Compound	Space group	Case	Functional	Static-limit frequency of the softest q = 0 optical phonon at 300 K from SCPH with a machine-learned force field [cm-1]
CsI	Fm-3m	temperature: 300	PET-OMAD, anharmonic (SCPH), static frequency at 300 K (on a structure that the potential relaxed and DFT didn't)	52
SrBiO2Cl	Cmcm	temperature: 300	PET-MAD, anharmonic (SCPH), static frequency at 300 K, on a structure that the potential relaxed and DFT didn't	79
KF3	Pnnm	temperature: 300	PET-OMAD, anharmonic (SCPH), static frequency at 300 K (on a structure that the potential relaxed and DFT didn't)	42
AgSn2SbTe4	Cmmm	temperature: 300	PET-OMAD, anharmonic (SCPH), static frequency at 300 K (on a structure that the potential relaxed and DFT didn't)	32
cubic perovskite RbGeBr3	-	temperature: 300	PET-OMAD, anharmonic (SCPH), static frequency at 300 K (on a structure that the potential relaxed and DFT didn't)	31
beta-Pd2As	-	temperature: 300	PET-OMAD, anharmonic (SCPH), static frequency at 300 K, on a structure that the potential relaxed and DFT didn't	51
AgSn3SbTe5	R3m	temperature: 300	PET-OMAD, anharmonic (SCPH), static frequency at 300 K (on a structure that the potential relaxed and DFT didn't)	34
AgPr3Cu2Cl12	P-6	temperature: 300	PET-OMat, anharmonic (SCPH), static frequency at 300 K, on a structure that the potential relaxed and DFT didn't	34
CsAgI2	I-4m2	temperature: 300	PET-OMAD, anharmonic (SCPH), static frequency at 300 K (on a structure that the potential relaxed and DFT didn't)	35
PbBr2	P-62m	temperature: 300	PET-OMAD, anharmonic (SCPH), static frequency at 300 K (on a structure that the potential relaxed and DFT didn't)	-8
NaAg2BiCl6	R-3	temperature: 300	PET-OMAD, anharmonic (SCPH), static frequency at 300 K (on a structure that the potential relaxed and DFT didn't)	24